Calculated properties

NiAs2 (nickel diarsenide), (111) slab, thickness ~10 Å, Bi replacing the outermost As atoms by GGA-PBE => DOS near E_F (about ±0.2 eV) 0.655 states/eV per atom
B20 AlPt (P213), (001) surface, 9.7 Å film by revPBE => DOS near E_F (about ±0.2 eV) 0.284 states/eV per atom
AlB2-type lutetium disilicide, (11-20)-oriented surface, slab thickness = 4.1 Å by GGA-PBE => DOS near E_F (about ±0.2 eV) 0.766 states/eV per atom
orthorhombic PtNiSi2 (platinum nickel silicide) (Pmc2_1), (010)-oriented surface, slab thickness = 5.9 Å by r2SCAN meta-GGA => DOS near E_F (about ±0.2 eV) 0.617 states/eV per atom